DFT results

Crystal & Space group & Method & Calculated band gap [eV] & observed \\
\hline
KNaCoO3 & P2_1 & r²SCAN+rVV10 & 1.26 & - \\
Li2CdGe & F-43m & DFT-r2SCAN & 0.05 & - \\
KLuTe2 & R-3m & DFT-HSE06 & 2.01 & - \\
Ir3Ge7-type Mo3Sb7 & - & r²SCAN+D4 & 0.00 & - \\
Bi2Ge2TeSe4 & P-3m1 & HSE06+D3 & 0.82 & - \\
RbLiSe & P4/nmm & HSEsol & 3.32 & - \\
PtRuO4 & Cmmm & DFT-r2SCAN & 0.00 & - \\
Li5AuBi2 & I-42d & DFT-HSE06 & 0.00 & - \\
inverse spinel Fe2TiO4 & Imma & DFT-r2SCAN & 0.00 & Fe2TiO4 (Fd-3m): band gap 2.2 eV \\
TiGeO3 & R-3 & DFT-HSE06 & 1.92 & - \\
Cs2LiGaF6 & P-3m1 & PBE0 & 9.40 & - \\
Mo6Co7 mu phase & - & DFT-r2SCAN & 0.00 & - \\